Relaxed structures from a DFT study of these cases:
- a 2-atom In cluster on 4H-SiC(0001), with one H on each top Si atom
- a single In adatom on 4H-SiC(0001), with one H on each top Si atom
- a 3-atom In cluster on 4H-SiC(0001), with one H on each top Si atom
- a 4-atom In cluster on 4H-SiC(0001), with one H on each top Si atom

They can include metastable forms and reference structures, such as a clean host or a free molecule. Learned potentials proposed many of the starting structures, and made any amorphous part.

A slab (C48H24InSi48, net moment 1 μB), relaxed in r2SCAN+rVV10 with the first 36 atoms held:
121
Lattice="10.6518 0 0 -5.3259 9.2248 0 0 0 29.3" pbc="T T F"
H 0 0 2
H 5.326 0 2
H 2.663 1.537 2
H 7.989 1.537 2
H 0 3.075 2
H 5.326 3.075 2
H -2.663 4.612 2
H 2.663 4.612 2
H 0 6.15 2
H 5.326 6.15 2
H -2.663 7.687 2
H 2.663 7.687 2
C 0 0 3.098
C 5.326 0 3.098
C 2.663 1.537 3.098
C 7.989 1.537 3.098
C 0 3.075 3.098
C 5.326 3.075 3.098
C -2.663 4.612 3.098
C 2.663 4.612 3.098
C 0 6.15 3.098
C 5.326 6.15 3.098
C -2.663 7.687 3.098
C 2.663 7.687 3.098
Si 3.551 0 3.729
Si 8.876 0 3.729
Si 0.888 1.537 3.729
Si 6.214 1.537 3.729
Si -1.775 3.075 3.729
Si 3.551 3.075 3.729
Si 0.888 4.612 3.729
Si 6.214 4.612 3.729
Si -1.775 6.15 3.729
Si 3.551 6.15 3.729
Si -4.438 7.687 3.729
Si 0.888 7.687 3.729
C 3.551 -0.001 5.617
C 8.877 -0.001 5.616
C 0.888 1.537 5.616
C 6.213 1.537 5.616
C -1.775 3.074 5.616
C 3.55 3.074 5.617
C 0.888 4.612 5.616
C 6.214 4.612 5.617
C -1.775 6.149 5.617
C 3.551 6.149 5.617
C -4.438 7.687 5.617
C 0.888 7.687 5.616
Si 0 -0.001 6.244
Si 2.662 1.536 6.245
Si 7.988 1.536 6.245
Si 0 3.074 6.244
Si 5.325 3.074 6.245
Si -2.663 4.611 6.244
Si 2.663 4.611 6.245
Si 0 6.149 6.245
Si 5.326 6.148 6.244
Si -2.663 7.686 6.245
Si 2.662 7.686 6.245
Si 0 9.224 6.245
C 10.651 -0.001 8.127
C 2.662 1.536 8.128
C 7.987 1.534 8.127
C 0 3.073 8.126
C 5.324 3.073 8.128
C 2.662 4.611 8.128
C 7.989 4.609 8.127
C -0.001 6.149 8.128
C 5.325 6.148 8.128
C -2.664 7.685 8.128
C 2.662 7.685 8.128
C -0.001 9.223 8.128
Si 4.436 1.535 8.763
Si 9.762 1.536 8.761
Si 1.774 3.073 8.763
Si 7.1 3.071 8.762
Si -0.887 4.609 8.761
Si 4.437 4.609 8.761
Si 1.774 6.147 8.763
Si 7.101 6.145 8.758
Si -0.888 7.685 8.761
Si 4.437 7.686 8.761
Si -3.552 9.223 8.761
Si 1.774 9.222 8.763
C 1.773 -0.001 10.654
C 4.436 1.536 10.655
C 9.762 1.538 10.651
C 1.775 3.073 10.655
C 7.098 3.07 10.653
C -0.886 4.61 10.652
C 4.436 4.609 10.656
C 1.775 6.149 10.655
C 7.102 6.144 10.654
C -0.887 7.685 10.656
C 4.437 7.687 10.654
C 1.774 9.223 10.655
Si 5.326 0 11.271
Si 10.648 0.003 11.272
Si 2.662 1.537 11.273
Si 7.989 1.536 11.272
Si -0.001 3.073 11.272
Si 5.326 3.072 11.273
Si 2.661 4.611 11.271
Si 7.992 4.604 11.271
Si 0 6.146 11.271
Si 5.325 6.149 11.25
Si -2.665 7.686 11.252
Si 2.662 7.686 11.271
H 2.66 1.531 12.762
H 7.989 1.535 12.761
H -0.001 3.073 12.761
H 5.322 3.073 12.762
H -2.663 4.612 12.761
H 2.665 4.613 12.761
H 0 6.148 12.761
H 5.335 6.14 12.752
H -2.668 7.678 12.752
H 2.667 7.685 12.761
H -0.003 9.222 12.761
H 5.33 9.212 12.764
In 6.562 6.929 14.892

A slab (C48H24InSi48, net moment 0.9 μB), relaxed in r2SCAN+rVV10 with the first 36 atoms held:
121
Lattice="10.6518 0 0 -5.3259 9.2248 0 0 0 29.3" pbc="T T F"
H 0 0 2
H 5.326 0 2
H 2.663 1.537 2
H 7.989 1.537 2
H 0 3.075 2
H 5.326 3.075 2
H -2.663 4.612 2
H 2.663 4.612 2
H 0 6.15 2
H 5.326 6.15 2
H -2.663 7.687 2
H 2.663 7.687 2
C 0 0 3.098
C 5.326 0 3.098
C 2.663 1.537 3.098
C 7.989 1.537 3.098
C 0 3.075 3.098
C 5.326 3.075 3.098
C -2.663 4.612 3.098
C 2.663 4.612 3.098
C 0 6.15 3.098
C 5.326 6.15 3.098
C -2.663 7.687 3.098
C 2.663 7.687 3.098
Si 3.551 0 3.729
Si 8.876 0 3.729
Si 0.888 1.537 3.729
Si 6.214 1.537 3.729
Si -1.775 3.075 3.729
Si 3.551 3.075 3.729
Si 0.888 4.612 3.729
Si 6.214 4.612 3.729
Si -1.775 6.15 3.729
Si 3.551 6.15 3.729
Si -4.438 7.687 3.729
Si 0.888 7.687 3.729
C 3.551 -0.001 5.617
C 8.877 0 5.617
C 0.888 1.538 5.617
C 6.213 1.537 5.617
C -1.775 3.075 5.617
C 3.551 3.075 5.617
C 0.888 4.612 5.617
C 6.214 4.612 5.617
C -1.775 6.149 5.617
C 3.551 6.149 5.617
C -4.438 7.687 5.617
C 0.888 7.687 5.617
Si 0.001 0.001 6.243
Si 5.326 -0.001 6.245
Si 2.663 1.537 6.244
Si 7.989 1.537 6.245
Si 0 3.075 6.244
Si 5.326 3.075 6.245
Si -2.663 4.612 6.245
Si 2.663 4.612 6.244
Si 0 6.149 6.245
Si 5.326 6.149 6.243
Si -2.663 7.686 6.245
Si 2.663 7.687 6.244
C 0.001 0.002 8.128
C 5.326 -0.001 8.131
C 2.664 1.538 8.128
C 7.988 1.537 8.13
C 0 3.076 8.128
C 5.326 3.075 8.13
C -2.663 4.612 8.131
C 2.663 4.612 8.128
C 0 6.15 8.13
C 5.326 6.15 8.129
C -2.663 7.686 8.13
C 2.663 7.687 8.129
Si 1.778 0 8.759
Si 7.101 0 8.759
Si -0.888 1.539 8.759
Si 4.438 1.537 8.762
Si 1.775 3.073 8.758
Si 7.102 3.074 8.761
Si -0.887 4.612 8.762
Si 4.437 4.611 8.757
Si -3.55 6.15 8.759
Si 1.775 6.148 8.757
Si -0.888 7.687 8.761
Si 4.44 7.69 8.752
C 4.441 7.691 10.65
C 1.779 0 10.653
C 7.102 0 10.659
C -0.889 1.54 10.653
C 4.439 1.538 10.657
C 1.774 3.073 10.651
C 7.101 3.075 10.657
C -0.887 4.613 10.657
C 4.438 4.611 10.654
C -3.55 6.15 10.659
C 1.775 6.149 10.654
C -0.887 7.687 10.657
Si 5.324 6.15 11.242
Si 2.665 7.685 11.243
Si 0.005 0.007 11.265
Si 5.324 0 11.271
Si 2.663 1.538 11.27
Si 7.992 1.539 11.272
Si 0.001 3.075 11.27
Si 5.327 3.074 11.271
Si -2.662 4.61 11.271
Si 2.661 4.608 11.269
Si 0 6.15 11.271
Si -2.662 7.69 11.271
H 2.661 1.539 12.761
H 7.992 1.537 12.763
H 0.003 3.074 12.761
H 5.323 3.082 12.763
H 2.669 4.622 12.763
H 7.987 4.613 12.763
H 0.008 6.151 12.763
H 5.307 6.168 12.754
H -2.664 7.689 12.763
H 2.688 7.68 12.755
H 0.002 9.223 12.763
H 5.324 9.221 12.759
In 4.018 6.952 14.754

A slab (C48H24InSi48, net moment 0.9 μB), relaxed in r2SCAN+rVV10 with the first 36 atoms held:
121
Lattice="10.6518 0 0 -5.3259 9.2248 0 0 0 29.3" pbc="T T F"
H 0 0 2
H 5.326 0 2
H 2.663 1.537 2
H 7.989 1.537 2
H 0 3.075 2
H 5.326 3.075 2
H -2.663 4.612 2
H 2.663 4.612 2
H 0 6.15 2
H 5.326 6.15 2
H -2.663 7.687 2
H 2.663 7.687 2
C 0 0 3.098
C 5.326 0 3.098
C 2.663 1.537 3.098
C 7.989 1.537 3.098
C 0 3.075 3.098
C 5.326 3.075 3.098
C -2.663 4.612 3.098
C 2.663 4.612 3.098
C 0 6.15 3.098
C 5.326 6.15 3.098
C -2.663 7.687 3.098
C 2.663 7.687 3.098
Si 3.551 0 3.729
Si 8.876 0 3.729
Si 0.888 1.537 3.729
Si 6.214 1.537 3.729
Si -1.775 3.075 3.729
Si 3.551 3.075 3.729
Si 0.888 4.612 3.729
Si 6.214 4.612 3.729
Si -1.775 6.15 3.729
Si 3.551 6.15 3.729
Si -4.438 7.687 3.729
Si 0.888 7.687 3.729
C 3.551 0 5.617
C 8.876 0 5.617
C 0.888 1.538 5.617
C 6.214 1.537 5.617
C -1.775 3.075 5.617
C 3.551 3.075 5.617
C 0.888 4.613 5.617
C 6.214 4.612 5.617
C -1.775 6.15 5.617
C 3.551 6.15 5.617
C -4.438 7.687 5.617
C 0.888 7.688 5.617
Si 0 0.001 6.244
Si 5.326 0 6.245
Si 2.663 1.538 6.245
Si 7.989 1.537 6.245
Si 0 3.075 6.245
Si 5.326 3.075 6.245
Si -2.662 4.612 6.244
Si 2.663 4.613 6.245
Si 5.326 6.15 6.244
Si 0.001 6.15 6.245
Si -2.662 7.688 6.244
Si 2.663 7.687 6.245
C 0 0.001 8.129
C 5.327 0 8.131
C 2.664 1.538 8.13
C 7.989 1.537 8.129
C 0.001 3.075 8.129
C 5.326 3.075 8.13
C -2.661 4.611 8.129
C 2.663 4.613 8.131
C 0.001 6.15 8.13
C 5.327 6.15 8.129
C -2.662 7.688 8.129
C 2.663 7.688 8.13
Si 1.775 0.001 8.757
Si 7.102 0 8.761
Si -0.888 1.539 8.758
Si 4.439 1.538 8.761
Si 1.776 3.076 8.761
Si 7.101 3.073 8.759
Si -0.885 4.612 8.759
Si 4.439 4.612 8.758
Si -3.548 6.148 8.753
Si 1.776 6.15 8.761
Si -0.886 7.687 8.758
Si 4.439 7.689 8.757
C 1.776 0.001 10.654
C 7.102 -0.001 10.657
C -0.888 1.538 10.653
C 4.439 1.538 10.657
C 1.777 3.075 10.657
C 7.101 3.072 10.653
C -0.884 4.612 10.653
C 4.439 4.611 10.658
C -3.548 6.146 10.652
C 1.776 6.15 10.657
C -0.886 7.687 10.658
C 4.439 7.688 10.654
Si 5.327 6.15 11.242
Si -2.664 7.687 11.244
Si -0.001 0.003 11.268
Si 5.327 0.002 11.271
Si 2.664 1.538 11.271
Si 7.99 1.537 11.271
Si 0 3.074 11.271
Si 5.329 3.073 11.271
Si -2.658 4.605 11.266
Si 2.662 4.612 11.271
Si 0.001 6.147 11.271
Si 2.663 7.687 11.271
H 2.661 1.532 12.763
H 7.992 1.538 12.762
H -0.001 3.074 12.762
H 5.329 3.076 12.763
H -2.666 4.618 12.76
H 2.667 4.614 12.763
H -0.001 6.149 12.762
H 5.34 6.155 12.752
H -2.674 7.676 12.752
H 2.67 7.686 12.763
H -5.319 9.213 12.763
H -0.003 9.223 12.763
In 6.63 6.903 14.779

A slab (C48H24InSi48, net moment 0.7 μB), relaxed in PBEsol with the first 36 atoms held:
121
Lattice="10.6518 0 0 -5.3259 9.2248 0 0 0 29.3" pbc="T T F"
H 0 0 2
H 5.326 0 2
H 2.663 1.537 2
H 7.989 1.537 2
H 0 3.075 2
H 5.326 3.075 2
H -2.663 4.612 2
H 2.663 4.612 2
H 0 6.15 2
H 5.326 6.15 2
H -2.663 7.687 2
H 2.663 7.687 2
C 0 0 3.098
C 5.326 0 3.098
C 2.663 1.537 3.098
C 7.989 1.537 3.098
C 0 3.075 3.098
C 5.326 3.075 3.098
C -2.663 4.612 3.098
C 2.663 4.612 3.098
C 0 6.15 3.098
C 5.326 6.15 3.098
C -2.663 7.687 3.098
C 2.663 7.687 3.098
Si 3.551 0 3.729
Si 8.876 0 3.729
Si 0.888 1.537 3.729
Si 6.214 1.537 3.729
Si -1.775 3.075 3.729
Si 3.551 3.075 3.729
Si 0.888 4.612 3.729
Si 6.214 4.612 3.729
Si -1.775 6.15 3.729
Si 3.551 6.15 3.729
Si -4.438 7.687 3.729
Si 0.888 7.687 3.729
C 3.551 0 5.618
C 8.877 -0.001 5.618
C 0.888 1.538 5.617
C 6.213 1.537 5.619
C -1.775 3.075 5.618
C 3.551 3.074 5.618
C 0.887 4.612 5.618
C 6.214 4.612 5.618
C -1.775 6.149 5.619
C 3.551 6.15 5.618
C -4.439 7.687 5.618
C 0.887 7.687 5.618
Si 0.002 0.003 6.243
Si 2.662 1.537 6.245
Si 7.989 1.538 6.245
Si 0 3.074 6.246
Si 5.327 3.075 6.245
Si 2.663 4.612 6.244
Si 7.988 4.611 6.245
Si 5.327 6.147 6.242
Si 0 6.151 6.245
Si -2.662 7.688 6.245
Si 2.661 7.686 6.242
Si 0 9.223 6.245
C 0.002 0.003 8.13
C 5.325 0 8.134
C 2.664 1.539 8.133
C 7.989 1.537 8.133
C 0.001 3.076 8.133
C 5.327 3.073 8.133
C -2.662 4.612 8.134
C 2.663 4.612 8.131
C -0.001 6.149 8.133
C 5.327 6.149 8.132
C -2.663 7.687 8.133
C 2.662 7.688 8.132
Si 4.441 7.691 8.743
Si 1.779 0 8.755
Si 7.101 0.004 8.755
Si -0.889 1.54 8.755
Si 4.439 1.538 8.764
Si 1.777 3.077 8.761
Si 7.102 3.073 8.759
Si -0.887 4.613 8.764
Si 4.436 4.609 8.751
Si 1.774 6.146 8.751
Si -3.546 6.151 8.755
Si -0.889 7.686 8.759
C 4.441 7.691 10.645
C 1.78 0.002 10.658
C 7.1 0.004 10.662
C -0.888 1.542 10.659
C 4.439 1.539 10.663
C 1.777 3.077 10.661
C 7.102 3.075 10.66
C -0.887 4.614 10.663
C 4.438 4.611 10.658
C 1.774 6.148 10.658
C -3.546 6.151 10.662
C -0.887 7.688 10.66
Si 0.004 0.006 11.248
Si 5.326 6.15 11.22
Si 2.664 7.687 11.22
Si 5.323 0.001 11.275
Si 2.664 1.541 11.275
Si 7.991 1.541 11.271
Si 0.003 3.078 11.275
Si 5.329 3.074 11.274
Si -2.66 4.609 11.275
Si 2.663 4.612 11.273
Si -0.002 6.151 11.274
Si -2.66 7.691 11.271
H 2.661 1.536 12.781
H 7.993 1.537 12.779
H 0 3.072 12.781
H 5.325 3.084 12.78
H 2.678 4.639 12.785
H 7.986 4.613 12.781
H 0.009 6.154 12.78
H 5.301 6.172 12.764
H -2.664 7.691 12.778
H 2.695 7.676 12.764
H 0.003 9.223 12.781
H 5.3 9.179 12.774
In 4.215 7.301 14.477

A slab (C48H24InSi48, net moment 0.9 μB), relaxed in rev-vdW-DF2 with the first 36 atoms held:
121
Lattice="10.6518 0 0 -5.3259 9.2248 0 0 0 29.3" pbc="T T F"
H 0 0 2
H 5.326 0 2
H 2.663 1.537 2
H 7.989 1.537 2
H 0 3.075 2
H 5.326 3.075 2
H -2.663 4.612 2
H 2.663 4.612 2
H 0 6.15 2
H 5.326 6.15 2
H -2.663 7.687 2
H 2.663 7.687 2
C 0 0 3.098
C 5.326 0 3.098
C 2.663 1.537 3.098
C 7.989 1.537 3.098
C 0 3.075 3.098
C 5.326 3.075 3.098
C -2.663 4.612 3.098
C 2.663 4.612 3.098
C 0 6.15 3.098
C 5.326 6.15 3.098
C -2.663 7.687 3.098
C 2.663 7.687 3.098
Si 3.551 0 3.729
Si 8.876 0 3.729
Si 0.888 1.537 3.729
Si 6.214 1.537 3.729
Si -1.775 3.075 3.729
Si 3.551 3.075 3.729
Si 0.888 4.612 3.729
Si 6.214 4.612 3.729
Si -1.775 6.15 3.729
Si 3.551 6.15 3.729
Si -4.438 7.687 3.729
Si 0.888 7.687 3.729
C 3.551 0 5.625
C 8.877 0 5.625
C 0.888 1.538 5.624
C 6.213 1.537 5.625
C -1.775 3.075 5.625
C 3.551 3.074 5.625
C 0.887 4.612 5.625
C 6.214 4.612 5.625
C -1.775 6.149 5.625
C 3.551 6.15 5.625
C -4.438 7.687 5.625
C 0.888 7.687 5.625
Si 0.001 0.002 6.257
Si 5.326 -0.001 6.258
Si 2.663 1.537 6.258
Si 7.989 1.538 6.258
Si 0 3.074 6.258
Si 5.327 3.075 6.258
Si -2.663 4.612 6.258
Si 2.663 4.612 6.257
Si 5.327 6.149 6.256
Si 0 6.15 6.258
Si -2.663 7.687 6.258
Si 2.662 7.687 6.256
C 0.002 0.002 8.149
C 2.664 1.538 8.15
C 0.001 3.076 8.15
C 2.663 4.612 8.149
C 5.327 6.15 8.15
C 2.663 7.688 8.15
C 5.326 0 8.152
C 7.989 1.537 8.15
C 5.327 3.074 8.15
C -2.662 4.612 8.152
C -0.001 6.15 8.15
C -2.663 7.687 8.15
Si 1.778 0.001 8.783
Si 7.101 0.002 8.782
Si -0.888 1.54 8.783
Si 4.439 1.538 8.787
Si 1.776 3.075 8.784
Si 7.102 3.074 8.785
Si -0.887 4.613 8.787
Si 4.438 4.611 8.779
Si 1.775 6.148 8.779
Si -3.548 6.151 8.782
Si -0.888 7.687 8.785
Si 4.441 7.691 8.776
C 1.779 0.002 10.686
C 7.101 0.003 10.691
C -0.887 1.541 10.686
C 4.44 1.539 10.691
C 1.775 3.075 10.686
C 7.102 3.076 10.689
C -0.886 4.614 10.691
C 4.439 4.612 10.686
C 1.775 6.15 10.686
C -3.548 6.151 10.691
C -0.887 7.688 10.689
C 4.441 7.692 10.682
Si 0.005 0.008 11.302
Si 5.324 0.001 11.31
Si 2.664 1.54 11.31
Si 7.992 1.541 11.309
Si 0.002 3.076 11.31
Si 5.328 3.075 11.309
Si -2.661 4.611 11.31
Si 2.662 4.61 11.304
Si 0 6.151 11.309
Si 5.326 6.151 11.276
Si -2.661 7.692 11.309
Si 2.665 7.687 11.276
H 2.661 1.539 12.812
H 7.992 1.538 12.811
H 0.003 3.074 12.812
H 5.325 3.083 12.812
H 2.672 4.628 12.81
H 7.986 4.614 12.813
H 0.008 6.153 12.812
H 5.311 6.163 12.8
H -2.663 7.69 12.811
H 2.683 7.68 12.8
H 0.003 9.223 12.813
H 5.32 9.214 12.808
In 4.002 6.927 14.8

A slab (C48H24In2Si48, net moment 2 μB), relaxed in r2SCAN+rVV10 with the first 36 atoms held:
122
Lattice="10.6518 0 0 -5.3259 9.2248 0 0 0 29.3" pbc="T T F"
H 0 0 2
H 5.326 0 2
H 2.663 1.537 2
H 7.989 1.537 2
H 0 3.075 2
H 5.326 3.075 2
H -2.663 4.612 2
H 2.663 4.612 2
H 0 6.15 2
H 5.326 6.15 2
H -2.663 7.687 2
H 2.663 7.687 2
C 0 0 3.098
C 5.326 0 3.098
C 2.663 1.537 3.098
C 7.989 1.537 3.098
C 0 3.075 3.098
C 5.326 3.075 3.098
C -2.663 4.612 3.098
C 2.663 4.612 3.098
C 0 6.15 3.098
C 5.326 6.15 3.098
C -2.663 7.687 3.098
C 2.663 7.687 3.098
Si 3.551 0 3.729
Si 8.876 0 3.729
Si 0.888 1.537 3.729
Si 6.214 1.537 3.729
Si -1.775 3.075 3.729
Si 3.551 3.075 3.729
Si 0.888 4.612 3.729
Si 6.214 4.612 3.729
Si -1.775 6.15 3.729
Si 3.551 6.15 3.729
Si -4.438 7.687 3.729
Si 0.888 7.687 3.729
C 3.551 -0.001 5.617
C 8.876 -0.001 5.617
C 0.888 1.537 5.617
C 6.214 1.537 5.617
C -1.775 3.075 5.617
C 3.551 3.074 5.617
C 0.888 4.611 5.617
C 6.214 4.612 5.617
C -1.775 6.149 5.617
C 3.551 6.149 5.617
C -4.439 7.687 5.617
C 0.888 7.687 5.617
Si 5.326 -0.001 6.245
Si 2.662 1.536 6.245
Si 7.989 1.536 6.245
Si 0 3.073 6.245
Si 5.325 3.074 6.245
Si 2.663 4.611 6.246
Si 7.988 4.611 6.245
Si 0 6.148 6.244
Si 5.325 6.148 6.245
Si -2.664 7.686 6.244
Si 2.663 7.686 6.245
Si 5.325 9.223 6.245
C 2.662 1.535 8.129
C 7.988 1.536 8.129
C -0.001 3.072 8.13
C 5.325 3.073 8.129
C 2.662 4.61 8.129
C 7.988 4.61 8.129
C 0 6.147 8.129
C 5.325 6.147 8.13
C -2.664 7.685 8.129
C 2.662 7.685 8.129
C 0 9.223 8.129
C 5.325 9.223 8.13
Si 4.437 1.536 8.765
Si 9.763 1.535 8.766
Si 1.774 3.072 8.766
Si 7.099 3.071 8.765
Si -0.889 4.608 8.762
Si 4.437 4.609 8.766
Si 1.776 6.147 8.763
Si 7.099 6.146 8.762
Si -0.888 7.686 8.758
Si 4.437 7.684 8.766
Si -3.553 9.223 8.763
Si 1.775 9.223 8.765
C 4.437 1.536 10.657
C 9.763 1.536 10.658
C 1.774 3.073 10.659
C 7.1 3.072 10.656
C -0.889 4.609 10.656
C 4.437 4.61 10.658
C 1.776 6.148 10.656
C 7.1 6.146 10.656
C -0.887 7.688 10.652
C 4.438 7.685 10.659
C -3.552 9.224 10.656
C 1.775 9.223 10.657
Si -0.001 6.148 11.25
Si -2.663 7.685 11.247
Si 5.328 0.002 11.275
Si 2.664 1.537 11.277
Si 7.988 1.536 11.276
Si 0 3.072 11.277
Si 5.326 3.073 11.276
Si 2.663 4.61 11.278
Si 7.987 4.608 11.276
Si 5.325 6.148 11.277
Si 2.662 7.687 11.277
Si 5.324 9.223 11.277
H 2.662 1.528 12.768
H 7.987 1.536 12.766
H -0.003 3.08 12.768
H 5.326 3.072 12.766
H -2.66 4.615 12.767
H 2.658 4.614 12.768
H 5.334 6.149 12.768
H 0.003 6.156 12.752
H -2.645 7.684 12.751
H 2.657 7.683 12.768
H -5.32 9.221 12.768
H -0.005 9.214 12.766
In -2.892 7.724 15.126
In -0.332 6.141 15.169

A slab (C48H24In2Si48, net moment 2 μB), relaxed in r2SCAN+rVV10 with the first 36 atoms held:
122
Lattice="10.6518 0 0 -5.3259 9.2248 0 0 0 29.3" pbc="T T F"
H 0 0 2
H 5.326 0 2
H 2.663 1.537 2
H 7.989 1.537 2
H 0 3.075 2
H 5.326 3.075 2
H -2.663 4.612 2
H 2.663 4.612 2
H 0 6.15 2
H 5.326 6.15 2
H -2.663 7.687 2
H 2.663 7.687 2
C 0 0 3.098
C 5.326 0 3.098
C 2.663 1.537 3.098
C 7.989 1.537 3.098
C 0 3.075 3.098
C 5.326 3.075 3.098
C -2.663 4.612 3.098
C 2.663 4.612 3.098
C 0 6.15 3.098
C 5.326 6.15 3.098
C -2.663 7.687 3.098
C 2.663 7.687 3.098
Si 3.551 0 3.729
Si 8.876 0 3.729
Si 0.888 1.537 3.729
Si 6.214 1.537 3.729
Si -1.775 3.075 3.729
Si 3.551 3.075 3.729
Si 0.888 4.612 3.729
Si 6.214 4.612 3.729
Si -1.775 6.15 3.729
Si 3.551 6.15 3.729
Si -4.438 7.687 3.729
Si 0.888 7.687 3.729
C 3.551 -0.001 5.617
C 8.876 -0.001 5.617
C 0.887 1.536 5.617
C 6.214 1.537 5.617
C -1.775 3.074 5.617
C 3.551 3.074 5.617
C 0.888 4.611 5.617
C 6.214 4.612 5.617
C -1.775 6.149 5.617
C 3.551 6.149 5.617
C -4.439 7.687 5.617
C 0.888 7.686 5.617
Si 2.662 1.536 6.245
Si 7.988 1.536 6.245
Si -0.001 3.073 6.246
Si 5.326 3.074 6.246
Si 2.663 4.611 6.246
Si 7.989 4.611 6.245
Si 0 6.148 6.245
Si 5.325 6.148 6.245
Si -2.664 7.686 6.245
Si 2.663 7.685 6.245
Si 0 9.223 6.245
Si 5.325 9.223 6.245
C 2.662 1.536 8.129
C 7.988 1.535 8.129
C -0.001 3.072 8.129
C 5.325 3.073 8.13
C 2.663 4.61 8.129
C 7.988 4.61 8.129
C -0.001 6.147 8.128
C 5.324 6.147 8.13
C -2.664 7.685 8.129
C 2.662 7.685 8.129
C -0.001 9.223 8.129
C 5.324 9.222 8.129
Si 4.436 1.536 8.763
Si 9.763 1.535 8.766
Si 1.773 3.073 8.766
Si 7.1 3.072 8.766
Si -0.889 4.608 8.765
Si 4.437 4.609 8.766
Si 1.775 6.146 8.765
Si 7.099 6.146 8.763
Si -0.888 7.683 8.759
Si 4.437 7.684 8.766
Si -3.553 9.223 8.762
Si 1.775 9.222 8.763
C 1.774 -0.001 10.656
C 4.437 1.536 10.657
C 9.763 1.535 10.658
C 1.774 3.073 10.657
C 7.1 3.073 10.658
C -0.889 4.61 10.657
C 4.437 4.61 10.658
C 1.775 6.148 10.656
C 7.1 6.147 10.656
C -0.887 7.683 10.652
C 4.437 7.685 10.658
C 1.775 9.222 10.656
Si -2.663 7.686 11.248
Si 2.661 1.538 11.277
Si 7.988 1.537 11.277
Si -0.001 3.073 11.277
Si 5.326 3.074 11.277
Si 2.662 4.611 11.276
Si 7.989 4.61 11.277
Si 0.002 6.145 11.274
Si 5.324 6.148 11.277
Si 2.663 7.685 11.277
Si -0.001 9.223 11.252
Si 5.324 9.224 11.276
H 2.664 1.528 12.768
H 7.984 1.531 12.768
H 0 3.073 12.766
H 5.324 3.067 12.768
H -2.665 4.617 12.768
H 2.661 4.612 12.766
H -0.004 6.157 12.765
H 5.33 6.15 12.768
H -2.644 7.684 12.752
H 2.657 7.688 12.767
H -5.32 9.222 12.767
H 0 9.216 12.753
In -3.001 7.825 15.119
In -0.179 8.865 15.186

A slab (C48H24In2Si48, net moment 2 μB), relaxed in r2SCAN+rVV10 with the first 36 atoms held:
122
Lattice="10.6518 0 0 -5.3259 9.2248 0 0 0 29.3" pbc="T T F"
H 0 0 2
H 5.326 0 2
H 2.663 1.537 2
H 7.989 1.537 2
H 0 3.075 2
H 5.326 3.075 2
H -2.663 4.612 2
H 2.663 4.612 2
H 0 6.15 2
H 5.326 6.15 2
H -2.663 7.687 2
H 2.663 7.687 2
C 0 0 3.098
C 5.326 0 3.098
C 2.663 1.537 3.098
C 7.989 1.537 3.098
C 0 3.075 3.098
C 5.326 3.075 3.098
C -2.663 4.612 3.098
C 2.663 4.612 3.098
C 0 6.15 3.098
C 5.326 6.15 3.098
C -2.663 7.687 3.098
C 2.663 7.687 3.098
Si 3.551 0 3.729
Si 8.876 0 3.729
Si 0.888 1.537 3.729
Si 6.214 1.537 3.729
Si -1.775 3.075 3.729
Si 3.551 3.075 3.729
Si 0.888 4.612 3.729
Si 6.214 4.612 3.729
Si -1.775 6.15 3.729
Si 3.551 6.15 3.729
Si -4.438 7.687 3.729
Si 0.888 7.687 3.729
C 3.551 0 5.617
C 8.877 -0.001 5.617
C 0.888 1.537 5.617
C 6.214 1.537 5.617
C -1.775 3.074 5.617
C 3.551 3.074 5.617
C 0.887 4.612 5.617
C 6.214 4.612 5.616
C -1.775 6.149 5.617
C 3.55 6.149 5.617
C -4.438 7.687 5.617
C 0.888 7.687 5.617
Si 2.663 1.536 6.245
Si 7.989 1.536 6.245
Si 0 3.073 6.245
Si 5.325 3.073 6.244
Si -2.663 4.611 6.244
Si 2.662 4.611 6.245
Si -0.001 6.149 6.245
Si 5.325 6.149 6.244
Si -2.663 7.686 6.245
Si 2.663 7.686 6.245
Si 0 9.223 6.245
Si 5.326 9.223 6.245
C 2.662 1.535 8.128
C 7.988 1.535 8.128
C -0.001 3.073 8.129
C 5.324 3.072 8.127
C 2.661 4.61 8.127
C 7.988 4.61 8.128
C -0.001 6.148 8.129
C 5.324 6.148 8.127
C -2.663 7.686 8.128
C 2.663 7.685 8.129
C -0.001 9.223 8.129
C 5.325 9.223 8.129
Si 4.437 1.534 8.763
Si 9.763 1.535 8.764
Si 1.775 3.072 8.763
Si 7.1 3.071 8.759
Si -0.888 4.61 8.762
Si 4.436 4.609 8.76
Si 1.775 6.147 8.764
Si 7.1 6.149 8.758
Si -0.889 7.685 8.764
Si 4.437 7.685 8.763
Si -3.552 9.222 8.764
Si 1.774 9.222 8.765
C 4.438 1.535 10.656
C 9.763 1.535 10.657
C 1.775 3.072 10.654
C 7.1 3.071 10.651
C -0.887 4.611 10.657
C 4.437 4.61 10.651
C 1.775 6.147 10.655
C -3.552 6.15 10.65
C -0.889 7.686 10.657
C 4.438 7.685 10.657
C -3.552 9.223 10.656
C 1.774 9.222 10.656
Si 7.987 4.611 11.244
Si 2.662 1.536 11.275
Si 7.989 1.534 11.275
Si 0.001 3.072 11.275
Si 5.325 3.074 11.263
Si 2.662 4.611 11.273
Si 5.325 6.147 11.26
Si 0.001 6.15 11.275
Si -2.663 7.688 11.275
Si 2.662 7.685 11.275
Si -5.326 9.224 11.276
Si 0 9.223 11.275
H 5.326 0 12.765
H 2.664 1.538 12.765
H 7.983 1.545 12.766
H 0 3.078 12.767
H 5.332 3.089 12.764
H 2.669 4.61 12.763
H 7.95 4.616 12.755
H -0.002 6.144 12.767
H 5.333 6.133 12.763
H -2.67 7.677 12.765
H 2.663 7.683 12.765
H 5.325 9.222 12.766
In -2.114 4.523 15.066
In 5.541 4.698 15.082
